{"formula": "CH₃C adlayer on Si-terminated Mo₅Si₃(110)", "case": "A = 1.01 nm²", "xc": "RPBE//rev-vdW-DF2", "remark": "not checked against measurements", "ΔE_f per adsorbate at 9.9 nm^-2 vs. CH₄(g) and H₂(g), mean [eV]": 3.04}
{"formula": "α-PbO₂-structured TiO₂ with 2 Er replacing Ti and 1 vacant O site for every 8 formula units", "case": "lowest-energy configuration found, zero stress", "xc": "GGA-PBEsol", "remark": "the same calculation in r2SCAN+rVV10 missed its lab check; the α-PbO2-type cell is probably only metastable; the α-PbO2-type cell is partly reconstructed; these methods wrongly put other TiO2 phases below rutile; the α-PbO2-type cell's phonons weren't tested", "energy difference ΔE relative to the rutile structure [meV per formula unit]": -77.2}
{"formula": "the gas-phase ligand exchange Rh(CH2CHCH2)(CO)2 + Si2H6 → RhH(CO)2 + CH2CHCH2SiH2SiH3", "xc": "ωB97M-V//ωB97X-D3(BJ)", "remark": "not checked against measurements; a lower saddle may exist", "enthalpy change at 298 K from the separated reactants to the singlet activated complex of step 2 of 2 [kJ/mol]": 47.0}
{"formula": "amorphous TiO2 with 4.1 OH per nm²", "case": "reaction [C4H10O3P]H* + Hf(NMe2)4 → [C4H10O3P]Hf(NMe2)3* + HNMe2 (Hf(NMe2)4 = tetrakis(dimethylamido)hafnium) at a full inhibitor layer of butylphosphonic acid (bound by BuPO3H2 + OH* → PC4H10O3* + H2O; 3.4 per nm²), 1.46 nm² cell", "xc": "HSE06-D3(BJ)//r2SCAN+rVV10", "remark": "not checked against measurements; one patch of a glass that a learned potential made", "reaction energy to the adsorbed products, relative to the separated reactants [eV]": -2.05}
{"formula": "formation of cyclo[C(O)CCCHCHCHCHCH]* and H* from cyclo[C(O)CCHCHCHCHCHCH]* on the Cu(111) facet", "xc": "harmonic transition-state theory on optB88-vdW//rev-vdW-DF2", "remark": "the same calculation in rev-vdW-DF2 missed its lab check on barriers", "decadic logarithm of the forward rate coefficient in s⁻¹ at 200 °C": -0.2, "decadic logarithm of the forward rate coefficient in s⁻¹ at 300 °C": 2.3, "decadic logarithm of the forward rate coefficient in s⁻¹ at 400 °C": 4.1, "common logarithm of the rate constant of the back reaction in s⁻¹ per site, at 300 °C and unit coverages": 7.2}
{"formula": "one P atom on free-standing monolayer h-BN with a single N vacancy", "case": "the relaxed defect's two sides differ, and one is called the upper, where it lands from above", "xc": "HSE06-D3(BJ) on r2SCAN+rVV10 geometries", "calculated occupied–unoccupied gap at the Brillouin-zone centre (71-atom periodic sheet) [eV]": 5.34}
{"formula": "bcc Mo Σ7(321)[1̄11] symmetric tilt GB with N solute", "case": "at interstitial sites, 1.08 atoms nm⁻² of solute", "xc": "PBEsol + Landauer transport", "remark": "the same calculation in r2SCAN missed its lab check on pure metals' clean boundaries; may not be converged", "excess specific resistance relative to the clean boundary [fΩ m²]": 0.018, "RA product [fΩ m²]": 0.756, "average electron reflection coefficient [%]": 48.2, "Landauer conductance divided by cross-sectional area [×10¹⁵ S/m²]": 0.6380}
{"formula": "hydroxylated (1̄11) surface of monoclinic HfO₂ with 2.3 terminal OH/nm² and 2.3 bridging OH/nm²", "case": "band of the O-H stretch of hydrogen-bonded OH bonded to two Hf (one mode per cell) at the reacting site after the step O-H* + SiMe2(NMe2)2 → O-SiMe2(NMe2)* + HNMe2, simulation cell of 1.3 nm²", "xc": "r2SCAN+rVV10", "remark": "not checked against measurements; the product may have lower forms", "per-cell infrared absorption intensity for light polarized normal to the surface [km/mol]": 25}